Computed values

compound; symmetry; theory; E_f [eV per atom]
NaSrAmWO6; Cm; DFT-r2SCAN; -2.76
Ca2Pt2Zn; C2/c; DFT-r2SCAN; -0.94
Ca8Pd2Sb; C2/m; DFT-r2SCAN; -0.49
C4H10TeS2Br4; P1; r2SCAN+rVV10; -0.23
C11H16N4O2S; P-1; r2SCAN+rVV10; -0.15
RbAgCoBr4; P21/m; r2SCAN+U+rVV10; -0.97
Zr5Ru4In; P4/mmm; DFT-r2SCAN; -0.63
Y2Ir4ZnGa3; P-4m2; DFT-r2SCAN; -0.75
CsPbBrCl2; P4/mbm; r2SCAN+rVV10; -1.71
AgMgAsO4; I-4; DFT-r2SCAN; -1.62
NaFe2F6; P42nm; r2SCAN+U; -2.71
CoFe(PO4)F; Cc; r2SCAN+U; -2.18